Calculations on the reaction HI* → H* + I* on Ir(111) precovered with 5.8 I per nm² (1.03 nm² cell) with RPBE//rev-vdW-DF2 (remark: not checked against measurements) yield a reaction energy (each species adsorbed separately) of -0.65 eV.
Calculations on the surface step MoI4* + H* → MoI3* + HI* on the Mo/Si-terminated (110) surface of tetragonal MoSi2 with r2SCAN+rVV10//rev-vdW-DF2 (remark: this method puts whole depositions too far uphill) yield a reaction energy (each species adsorbed separately) of 1.73 eV.
With optB88-vdW//rev-vdW-DF2, we obtain for the reaction Al(N(CH3)3)* → Al* + N(CH3)3* on Al/Cu-terminated θ-CuAl2(101) (remark: this method puts whole depositions too far uphill) a reaction energy (each species adsorbed separately) of 0.10 eV.
Calculations on the reaction In-O + HCl → In-Cl + H-O of one molecule with one In-O bond in amorphous InGaZnO4 (at one 2.15 Å bond picked as typical, with the attacked In bonded to 5 O, and the leaving O to 1 Ga, 1 Zn and 2 In at angles of 105°, 106° and 120° to the bond) with r2SCAN on r2SCAN+rVV10 geometries (remark: the same calculation in r2SCAN+rVV10 missed its lab check on reaction energies; a learned potential made the glass; other bonds change too; the search is unsure in glasses with a metal; the molecule falls apart with no barrier) yield a reaction energy (from the free gas and the empty glass, negative if favourable) of 1.31 eV.
With HSE06-D3(BJ)//r2SCAN+rVV10, we obtain for the etch step *NH2 + *NH → *N + NH3(g) (NH3 forming from NH2 and a neighbouring NH; once the site has reacted with 3 HBr) on unpassivated AlN(10-10) surface (0.93 nm² cell) (remark: not checked against measurements; other bonds change too; the initial surface may have a lower form) a reaction energy (to the separated products, at the best site found) of 3.89 eV.
With rev-vdW-DF2, we obtain for the surface reaction Rh(cyclo[CCHCHCHCH])(CH2CHCHCH2)_ads → Rh(CH2CHCHCH2)_ads + cyclo[CCHCHCHCH]_ads on Rh(100) (remark: this method puts whole depositions too far uphill; an adsorbate's ring lies on the surface, and has nearly left its metal) a reaction energy (each species adsorbed separately) of 0.72 eV.
Calculations on the reaction Al(CH3)3* + ZrI4* → Al(CH3)3I* + ZrI3* on Al-terminated D023-ZrAl3(110) with r2SCAN+rVV10//rev-vdW-DF2 (remark: this method puts whole depositions too far uphill; an adsorbate has partly split) yield a reaction energy (each species adsorbed separately) of 0.97 eV.
Calculations on the reaction CH3CH2I* → C2H5* + I* on Ru(0001) precovered with 2.5 acac per nm² (1.59 nm² cell, acac: acetylacetonate) with r2SCAN+rVV10//rev-vdW-DF2 (remark: not checked against measurements) yield a reaction energy (each species adsorbed separately) of -0.85 eV.
Calculations on the reaction Ni(Me-amd)* → Ni* + Me-amd* on Al-terminated Ni2Al3(10-11) (Me-amd: N,N'-dimethylacetamidinate) with RPBE//rev-vdW-DF2 (remark: this method puts whole depositions too far uphill) yield a reaction energy (each species adsorbed separately) of -0.39 eV.
Calculations on the etch step (*Si)2CF2 → the surface without it + CF2(g) (CF2 leaving; once the site has reacted with 1 F2; C in place of the reacting Si atom) on F/Si(100)-(2×1) with F-Si-Si-F dimers (1.18 nm² cell) with r2SCAN+rVV10 (remark: this method missed its lab check on desorption) yield a reaction energy (to the separated products) of 3.57 eV.
With r2SCAN+rVV10, we obtain for the reaction O-H* + O-Sn(iPr)(NMe2)2* → (O)2Sn(iPr)(NMe2)* + HNMe2 (later ligand exchange; following O-H* + Sn(iPr)(NMe2)3 → O-Sn(iPr)(NMe2)2* + HNMe2; the grafted Sn is bonded to one O of the surface) on SiO2 (amorphous, OH coverage 4.1 nm⁻²) (1.45 nm² cell) (remark: not checked against measurements; may be largely strain; one patch of a glass that a learned potential made) a reaction energy (to the separated products) of 0.64 eV, a reaction energy (to the adsorbed products, before desorption) of -0.23 eV and a desorption energy of the gaseous product of 0.87 eV.
Calculations on the reaction Ti(CH3CH(CH3)O)3(CH3C(CH3)O)* → Ti(CH3CH(CH3)O)3* + CH3C(CH3)O* on Si/Ti-terminated C54-TiSi2(131) (axes a < b < c) with r2SCAN+rVV10//rev-vdW-DF2 (remark: this method puts whole depositions too far uphill) yield a reaction energy (each species adsorbed separately) of -1.16 eV.
Calculations on the breakup of surface-bound SiH3Br into an adsorbed SiH3 fragment and one bromine adatom on the scandium/silicon-terminated (010) face of ScSi (c the shortest axis, b the longest) with optB88-vdW//rev-vdW-DF2 (remark: not checked against measurements) yield a reaction energy (each species adsorbed separately) of -1.29 eV.
With r2SCAN+rVV10, we obtain for the reaction Zn-O + NH3 → Zn-NH2 + H-O of one molecule with one Zn-O bond in ZnSnO3 in the amorphous state (at one 2.1 Å bond picked as typical, with the attacked Zn bonded to 6 O, and the leaving O to 3 Zn and 1 Sn at angles of 89°, 107° and 148° to the bond) (remark: this method missed its lab check on reaction energies; a learned potential made the glass; other bonds change too; the search is unsure in glasses with a metal; the energy may include a settling of the glass) a reaction energy (from the free gas and the empty glass, negative if favourable) of 1.42 eV.
With HSE06-D3(BJ)//r2SCAN+rVV10, we obtain for the etch step (*Ge)2GeH2 → the surface without it + GeH2(g) (GeH2 leaving; once the site has reacted with 1 H2) on Ge(100)-(2×1), with one H on each dimer atom (1.28 nm² cell) (remark: r2SCAN+rVV10 missed its lab check on desorption) a reaction energy (to the separated products) of 4.15 eV.
Calculations on the reaction N2O* → NO* + N* on Mo(110) precovered with 10.7 CO per nm² (1.12 nm² cell) with RPBE//rev-vdW-DF2 (remark: not checked against measurements; an adsorbed state may be short-lived) yield a reaction energy (each species adsorbed separately) of -1.32 eV.
Calculations on the ligand transfer F* + AlCl(CH3)2 → CH3* + AlFCl(CH3), which hands CH3 to a top Sc atom (originally bonded to 5 F; already with 1 CH3 in place of as many F) on fivefold site of ScF3(100) (1.62 nm² cell) with ωB97M-V//r2SCAN+rVV10 (remark: not checked against measurements; other bonds change too; the product has a lower form) yield a reaction energy (from the separated reactants to the separated products) of 1.85 eV and a desorption energy of the gaseous product of 2.25 eV.
With HSE06-D3(BJ)//r2SCAN+rVV10, we obtain for the reaction ZrCl4 → ZrCl3* + Cl* (dissociative adsorption) on bare β-Si3N4(0001) (1.50 nm² cell) (remark: not checked against measurements; other bonds change too) a reaction energy (from the separated reactants to the product) of -6.39 eV.
With RPBE//rev-vdW-DF2, we obtain for the reaction CH2CH(CH2)NH2* → CH2CH(CH2)NH* + H* on Al-terminated NiAl(100) (remark: not checked against measurements) a reaction energy (each species adsorbed separately) of -0.75 eV.
Calculations on the reaction Zr(MeCp)2(CH3)* → Zr(MeCp)2* + CH3* on Si-terminated ZrSi2(021) (axes c < a < b) with RPBE//rev-vdW-DF2 (remark: this method puts whole depositions too far uphill) yield a reaction energy (each species adsorbed separately) of -1.24 eV.
With rev-vdW-DF2//r2SCAN+rVV10, we obtain for the etch step (*As)2(*AsH)InF → the surface without it + InF(g) (InF leaving; once the site has reacted with 1 HF) on bare InAs(110) (1.57 nm² cell) (remark: not checked against measurements; it's only for a move to another site) a reaction energy (to the adsorbed products, before desorption) of 1.01 eV.
Calculations on the reaction SiBr3Cl* → SiBr2Cl* + Br* on Si-terminated HfSi(210) (axes b < c < a) with optB88-vdW//rev-vdW-DF2 (remark: not checked against measurements) yield a reaction energy (each species adsorbed separately) of -2.44 eV.
With rev-vdW-DF2, we obtain for the elementary step CH2CN* → CH2* + CN* on NiSi(111) with mixed Ni/Si termination (remark: not checked against measurements) a reaction energy (each species adsorbed separately) of 0.36 eV.
Calculations on the elementary step CH3N(CH2)CH2CH2N(CH3)CH3* → CH3N(CH3)CH2CH2N(CH2)CH2* + H* at the Co/Si-terminated (110) surface of CoSi2 with optB88-vdW//rev-vdW-DF2 (remark: not checked against measurements) yield a reaction energy (each species adsorbed separately) of 0.28 eV.